| Formula | Space group | Case | Theory | Result |
|---|---|---|---|---|
| AlAgCu4 | F-43m | - | r2SCAN | volume 13 A^3/atom |
| As1 In1 S3 Se1 | P1, #1 | - | PBEsol | average electron effective mass 0.80 m0 |
| Pb2Hg3Te5 | I-4m2 | on the lattice of Cd2Hg3Te5 | r2SCAN | mean nearest-neighbour (NN) spacing 2.797 Å; avg. NN distance at the Pb site (4 neighbors) 3.005 Å |
| K2 Sb2 Th1 | P-3m1, #164 | - | PET-OMat-S (machine-learned potential) | volume 39 A^3/atom |
| Mg2 P4 Si1 Sn1 | I-4, #82 | - | PBEsol | bulk modulus B 68 GPa |
| LuAlCl6 | C2 | - | r2SCAN0 | computed band-gap energy 7.3 eV |
| VIr2Rh | P4/mmm | -2% biaxial strain in the (110) plane | HSE06 | volume 13 A^3/atom |
| half-Heusler ScRhTe | - | (001) in-plane biaxial strain of +2.25% | PBEsol | strain-induced change in total energy 11.98 meV per atom; average in-plane stress (σ_xx + σ_yy)/2 (tensile > 0) 4.064 GPa |